First-principles data

Calculations on YAgGa2Al2 (#164) with r2SCAN yield a permittivity at 633 nm (ε1) of -1.8 and a permittivity at 633 nm (ε2) of 27. Calculations on Sr3In8Ga3 (Immm) with r2SCAN yield an electrons per atom (filled shells, Ga 4p) of 2.0 and a band centre from the Fermi level (filled shells, Ga 4p) of -2.99 eV. With r2SCAN, we obtain for TiRhGa2 (#63) an electrons per atom (filled shells, Ga 4p) of 2.3 and a band centre from the Fermi level (filled shells, Ga 4p) of -3.43 eV. With r2SCAN, we obtain for LiAsTeO6 (#163) a quadrupole coupling size (As) of 14.7 MHz, a highest NQR line (As) of 7.36 MHz, a field gradient Vzz (Te) of 5.51 ×10²¹ V/m², a field gradient's asymmetry (Te) of 0.00, a field gradient Vzz (O) of -12.5 ×10²¹ V/m² and a field gradient's asymmetry (O) of 0.84.